Calculated properties

Within DFT (r2SCAN), Ba2Re6S11 [R-3c, rhombohedral] is found to have a ΔE(VB1–VB2) of 0.00 eV.

Within r2SCAN+rVV10, IrMnO6 [C2, monoclinic] is found to have an atomic volume of 12.2 Å³/atom.

Ga4O9Sr3 [P-1, triclinic] was studied in DFT (r2SCAN), where its elastic constant C11 equals 125 GPa, its elastic constant C12 equals 53.1 GPa, its elastic constant C13 equals 67.3 GPa, its elastic constant C22 equals 138 GPa, its elastic constant C23 equals 51.5 GPa and its elastic constant C33 equals 140 GPa.

La2PdPt [P2_1/m, monoclinic] was studied in DFT (r2SCAN), where its unscreened intraband plasma energy equals 4.62 eV, its smallest eigenvalue of the unscreened plasma frequency tensor equals 4.03 eV, its lowest plasmon excitation energy equals 10.96 eV, its solar absorptivity of the opaque material equals 46 %, its daylight transmittance of a 10 nm film equals 34 % and its hyperbolic spectral bandwidth Δ(ħω) equals 0.00 eV.

Sr2ZrMoO6 [P21/c] was studied in r2SCAN+U, where its elastic constant C11 equals 267 GPa, its elastic constant C12 equals 143 GPa, its elastic constant C13 equals 105 GPa, its elastic constant C22 equals 263 GPa, its elastic constant C23 equals 83.0 GPa and its elastic constant C33 equals 317 GPa.

Ca3Pd3Al8 [C2/m] was studied in DFT (r2SCAN), where its average Ca Bader charge equals 1.31 e, its average Pd Bader charge equals -2.67 e and its average Al Bader charge equals 0.51 e.

Cu6OF11 [P1] was studied in DFT (r2SCAN), where its E_f equals -1.68 eV per atom.

Within DFT (r2SCAN), Ca2CoIr3Ga4 [P-4m2] is found to have an electron occupation of the 3d subshell per cobalt atom of 7.8, a normalized first moment of the occupied Co 3d projected density of states about EF of -1.94 eV, an electron occupation of the 5d subshell per iridium atom of 8.3, a normalized first moment of the occupied Ir 5d projected density of states about EF of -2.52 eV, an electron occupation of the 4s subshell per gallium atom of 1.3 and a normalized first moment of the occupied Ga 4s projected density of states about EF of -6.98 eV.

Within DFT (r2SCAN), Ge6Mn6Zr [P6/mmm, hexagonal] is found to have a reflectance at 450 nm of 49 %, a reflectance at 550 nm of 48 %, a reflectance at 633 nm of 54 % and a reflectance at 650 nm of 55 %.

Within DFT (r2SCAN), AlCr4Ga [P4/mmm, tetragonal] is found to have an avg. Bader vol. (Cr) of 13.3 Å^3, an avg. Bader vol. (Ga) of 15.5 Å^3 and an avg. Bader vol. (Al) of 11.9 Å^3.

Within DFT (r2SCAN), Ti4V2In5 [P2/m] is found to have an elastic constant C11 of 161 GPa, an elastic constant C12 of 60.4 GPa, an elastic constant C13 of 53.7 GPa, an elastic constant C22 of 172 GPa, an elastic constant C23 of 51.9 GPa and an elastic constant C33 of 185 GPa.

Within r2SCAN+rVV10 shifted to the HSE06 gap, Sr2ZnSbP [P21/m] is found to have a refractive index in the long-wavelength limit of 2.98, an ion-clamped dielectric constant of 8.87, a refractive index at 589 nm of 4.05, a birefringence in the long-wavelength limit of 0.477, a refractive-index anisotropy at 589 nm of 1.194 and an absorption threshold for vertical transitions at α = 1 μm⁻¹ of 1.76 eV.